Calculated properties

With ωB97X-D3(BJ), we obtain for gaseous MoMeF4⁺ (singlet, cation of: tetrafluoro(methyl)molybdenum) (remark: a ground state's spin is unsure) a ∠(F–Mo–F)_max of 164 °. With ωB97X-D3(BJ), we obtain for gaseous MoPhF5⁻ (doublet, anion of: pentafluoro(phenyl)molybdenum) a ∠(F–Mo–F)_max of 176 °. Calculations on gaseous Mo(vinyl)F5⁻ (doublet, anion of: pentafluoro(vinyl)molybdenum) with ωB97X-D3(BJ) yield a ∠(F–Mo–F)_max of 171 °.